Calculations on LaBiO4 (space group No. 15) with DFT-LDA (remark: doubtful: it includes the strain energy of another functional's geometry) yield a formation enthalpy of -2.35 eV/atom. Calculations on KGaO2 (potassium metagallate) (space group No. 194) with r2SCAN+D3(BJ)-ATM yield a formation enthalpy of -1.96 eV/atom. Calculations on Rb2Li2SrP2 (space group No. 166) with MACE-MPA-0 (machine-learned potential) yield a formation enthalpy of -0.59 eV/atom. Calculations on BaAgCu (space group P-6m2) with GGA-PBEsol yield a formation enthalpy of -0.09 eV/atom. Calculations on Cs2NiBr5 (space group No. 107) with GGA-PBEsol yield a formation enthalpy of -1.22 eV/atom. With RPA@r2SCAN, we obtain for ordered Ga0.5Al0.5N (space group No. 156) a formation enthalpy of -1.12 eV/atom. Calculations on InGa2BSb4 (space group No. 6) with rMS-RPBEl (remark: doubtful: it includes the strain energy of another functional's geometry) yield a formation enthalpy of 0.13 eV/atom. Calculations on LaSc2F3At6 (space group No. 8) with HSE06+D3(BJ) yield a formation enthalpy of -2.35 eV/atom. With HSE, we obtain for Li2Al (space group Cmmm) a formation enthalpy of -0.13 eV/atom. Calculations on SrNiGe3 (space group I4mm) with DFT-LDA yield a formation enthalpy of -0.55 eV/atom. Calculations on Ir4NiAu (space group No. 123) with r2SCAN+rVV10 yield a formation enthalpy of 0.17 eV/atom. With MS0, we obtain for Ba6Te2S3Se (space group No. 5) (remark: doubtful: it includes the strain energy of another functional's geometry) a formation enthalpy of -2.18 eV/atom. With HSE, we obtain for Pt2Zn4AlSi (space group No. 187) (remark: doubtful: it includes the strain energy of another functional's geometry) a formation enthalpy of -0.56 eV/atom. With GGA-PBEsol, we obtain for In3BN2P2 (space group No. 115) a formation enthalpy of 0.05 eV/atom. With HSE, we obtain for Ag2ZnGa (space group No. 65) (remark: doubtful: it relaxed to a cell whose proportions differ from the given one's by over 8%) a formation enthalpy of 0.00 eV/atom. Calculations on HfTiAuCu (space group No. 99) with r²SCAN yield a formation enthalpy of -0.34 eV/atom. Calculations on AgGa2PTe2 (space group No. 119) with SevenNet-0 (machine-learned potential) yield a formation enthalpy of -0.30 eV/atom. Calculations on Hg2GeTe4 (space group No. 82) with SevenNet-l3i5 (machine-learned potential) yield a formation enthalpy of -0.12 eV/atom. With PET-OMAD-S (machine-learned potential), we obtain for LaY3P4 (space group No. 221) a formation enthalpy of -1.58 eV/atom. Calculations on ZrNbMoN3 (space group No. 164) with vdW-DF (remark: doubtful: it includes the strain energy of another functional's geometry) yield a formation enthalpy of -1.16 eV/atom. Calculations on Na2CaSiSe4 (space group No. 121) with N12 yield a formation enthalpy of -1.02 eV/atom. Calculations on KAuCdS2 (space group No. 13) with r2SCAN+rVV10 (remark: doubtful: it includes the strain energy of another functional's geometry) yield a formation enthalpy of -0.86 eV/atom. Calculations on TaZrWSi6 (space group No. 42) with rSCAN yield a formation enthalpy of -0.30 eV/atom. With PET-OMat-S+D3(BJ) (machine-learned potential), we obtain for ordered Cs0.5K0.5BeBr3 (space group No. 8) a formation enthalpy of -1.59 eV/atom. With MACE-MPA-0 (machine-learned potential), we obtain for CaPtAs (space group P-6m2) a formation enthalpy of -1.03 eV/atom. With DFT-LDA, we obtain for Ga2AlPSb2 (space group No. 156) (remark: doubtful: it includes the strain energy of another functional's geometry) a formation enthalpy of -0.14 eV/atom. Calculations on TiSn3S8 (space group No. 10) with rVV10 yield a formation enthalpy of -0.69 eV/atom. With rVV10, we obtain for AsSb3Se2Te4 (space group No. 160) a formation enthalpy of -0.14 eV/atom. With r²SCAN, we obtain for Ca2ZnWO6 (space group No. 87) a formation enthalpy of -2.67 eV/atom. Calculations on NaAgGa2O4 (space group R-3m) (2 + 2 superlattice) with HSE (remark: doubtful: it includes the strain energy of another functional's geometry) yield a formation enthalpy of -1.46 eV/atom. With GGA-PBEsol, we obtain for K2RuZnC6N6 (space group No. 225) a formation enthalpy of -0.09 eV/atom. With HSE06+D3(BJ), we obtain for V2TiS5Te (space group No. 156) a formation enthalpy of -1.09 eV/atom.